Compound, Space group, System, measured, Theory, Remark, Threshold energy for strong absorption (10 per micrometer) [eV], Optical reflectivity at a wavelength of 589 nm [%], Refractive index at 589 nm, Extinction coefficient k at 589 nm, Refractive index at 193 nm, Extinction coefficient k at 193 nm
BeGeP2, Fdd2, -, -, TASK, -, 3.297, 27.26, 3.185, 0.001, 2.322, 3.049
HfSn2S6, C2/m, -, -, HSE06+D3(BJ), -, 2.850, 24.63, 2.970, 0.021, 3.186, 1.685
CsICl6, R-3m, -, -, DD-RSH-CAM, -, 4.329, 12.00, 2.060, 0.000, 2.597, 1.955
rock-salt MgTe, -, -, -, HISS, -, 3.380, 23.88, 2.912, 0.000, 2.215, 2.679
BaTiP2O8, P-3, -, -, GGA-PBEsol, -, 3.180, 13.00, 2.128, 0.000, 1.623, 0.414
AlGeS3, P-31m, -, -, BEEF-vdW, -, 2.652, 25.93, 3.075, 0.015, 2.631, 2.041
Sr2BaBN3, P4/mmm, -, -, HSE06, -, 2.708, 17.63, 2.398, 0.314, 2.070, 0.759
TeSO4, Ima2, -, -, DSH, -, 5.537, 10.32, 1.946, 0.000, 2.424, 1.059
BaO2, Pnma, -, "BaO2 (I4/mmm): refractive index 1.85 (at 589 nm, greatest principal value)", GGA-PBEsol, -, 4.034, 10.06, 1.929, 0.000, 2.236, 0.480
K2Li2TiS4, P1, -, -, r²SCAN, -, 2.792, 16.77, 2.373, 0.165, 1.896, 1.117
Ca2MgTeS2, Immm, -, -, DSH, -, 4.370, 16.16, 2.344, 0.000, 2.711, 1.532
MgSbSe3, R-3, -, -, SCAN+rVV10, -, 1.758, 35.46, 3.561, 1.125, 2.008, 1.905
Ge4SeTe3, Pm, -, -, GW (G0W0 from HSE06), doubtful, 0.658, 69.97, 3.916, 5.291, 1.022, 2.182
NaLi3Ti4Ir4Sn4, P-43m, -, -, r²SCAN, -, 1.713, 56.41, 6.075, 2.385, 1.820, 2.121
AlGaO3, P61, -, -, GGA-PBEsol, -, 4.682, 7.977, 1.787, 0.000, 1.860, 0.455
SrCa3Zr4O12, Pm, -, -, DD-r²SCANH, -, 6.702, 10.31, 1.946, 0.000, 2.514, 0.011
YScTa2O8, P2, -, -, GW (G0W0 from r²SCAN), -, 6.431, 11.87, 2.051, 0.000, 2.983, 0.134
Al3GaSe2S2Te2, P1, -, -, HSE12, -, 3.841, 17.44, 2.434, 0.000, 2.878, 1.863
SrSe3, P-421m, -, -, B3LYP, -, 3.161, 23.78, 2.904, 0.000, 2.096, 1.504
α′-Ga2S3, Cc, -, -, HSE03, -, 4.028, 18.19, 2.487, 0.000, 2.744, 1.584
InTaO4, I41md, "neutral V_{O} defect (next to 2 In and 1 Ta), 24-atom supercell", -, MVS, -, 2.843, 16.03, 2.336, 0.000, 2.135, 1.350
Mg2Cd2HgSSe4, Pm, -, -, r²SCAN, -, 2.655, 20.87, 2.636, 0.323, 2.135, 1.624
Ag2HgSiS4, Pmn21, -, -, MS0, -, 2.436, 23.75, 2.881, 0.228, 2.176, 1.471
Sn2BiSbSe6, R3, -, -, r²SCAN+rVV10, -, 1.382, 41.94, 4.280, 1.269, 1.435, 1.800